DFT results

formula	space group	system	expt.	theory	remark	heat of formation [eV per atom]
Y$_4$Co$_2$Sn$_5$	#12	-	-	hybrid DFT (HSE06)	doubtful: it includes the strain energy of another functional's geometry	-0.6
Sr3Al3Si2VO14	P321	-	-	hybrid DFT (HSE06)	doubtful: it includes the strain energy of another functional's geometry	-3.1
Li2HgSnSSe3	Cm	-	-	optB88-vdW	-	-0.8
HfTaSnTe$_6$	#156	-	-	SCAN	doubtful: it includes the strain energy of another functional's geometry	-0.4
Cd$_2$SiO$_4$	#55	-	-	SevenNet-l3i5 (machine-learned potential)	-	-1.6
Sc2Se	P63mc	-	-	DFT (PBEsol)	-	-1.0
HfTaSe4	P-3m1	-	-	r²SCAN+D3(BJ)	-	-1.2
Cr$_4$Mg	#87	-	-	PET-OMat-S (machine-learned potential)	-	0.3
Na$_4$CuI$_5$	#166	-	-	SevenNet-0 (machine-learned potential)	-	-1.1
ordered Cd$_{0.6}$Zn$_{0.4}$S$_{0.6}$Te$_{0.4}$	#119	-	-	hybrid DFT (HSE06)	doubtful: it includes the strain energy of another functional's geometry	-0.7
TiMo$_3$	#225	-	-	PET-OMat-S (machine-learned potential)	-	-0.1
CsInCuSe$_2$	#67	-	-	GAM	doubtful: it includes the strain energy of another functional's geometry	-0.2
ordered SnS$_{0.25}$Se$_{0.75}$	#12	-	-	MACE-MPA-0 (machine-learned potential)	-	-0.4
D022 NbNi$_3$	-	-	NbNi3 (δ): formation enthalpy -130 kJ/mol	WC	doubtful: it includes the strain energy of another functional's geometry	-0.3
C$_5$H$_8$Te$_3$	#15	-	-	DFT-LDA	doubtful: it includes the strain energy of another functional's geometry	0.1
ordered GaAsSe$_{1.5}$Te$_{1.5}$	#10	-	-	HSE06+D3(BJ)	-	-0.2
IrPt$_2$Cu$_3$	#47	-	-	hybrid DFT (HSE06)	-	-0.1
ordered In$_{0.2}$Ga$_{0.8}$Sb	#8	-	-	MACE-MPA-0 (machine-learned potential)	-	-0.1
MoIrCuAl$_5$	#156	-	-	rev-vdW-DF2	doubtful: it includes the strain energy of another functional's geometry	-0.3
Ag$_2$UO$_4$	#65	-	-	DFT (PBEsol)	-	-1.6
Ge3Sn2S2Te3	R3m	-	-	DFT (r2SCAN)	-	-0.1
Fe$_9$Ge	#12	FM ordering	-	DFT (PBEsol)	-	-0.1
MnNi$_3$Se$_2$S$_2$	#35	-	-	DFT (r2SCAN)	-	-0.5
TaNbFe	Fmmm	-	-	DFT-LDA	doubtful: it includes the strain energy of another functional's geometry	-0.1
Ti2PtNiSi2	R3m	-	-	DFT (PBEsol)	-	-0.9
SnS$_2$O$_8$	#12	-	SnS2O8 (phase not stated): formation enthalpy -393.4 kcal/mol (single crystal, 298 K)	DFT-LDA	-	-1.6
wurtz-stannite Ag$_2$HgGeS$_4$	-	-	-	DFT (r2SCAN)	-	-0.3
FeCoPtNi	#10	-	-	DFT-LDA	doubtful: it includes the strain energy of another functional's geometry	0.0
MgTa2B6	P6/mmm	-	-	hybrid DFT (HSE06)	doubtful: it includes the strain energy of another functional's geometry	-0.6
AgHgAl$_2$O$_4$	#187	-	-	DFT (PBEsol)	-	-2.0
Ca$_3$V$_2$O$_7$	#139	-	-	SOGGA11	doubtful: it includes the strain energy of another functional's geometry	-2.3
Ga6As3Sb2Bi	C2/m	-	-	DFT (r2SCAN)	-	0.0